- MoSeTe (P-3m1), two-dimensional crystal, 1 layer thick: PET-OMAD-S (machine-learned potential) (remark: doubtful: it includes the strain energy of another functional's geometry) energy of formation -0.43 eV per atom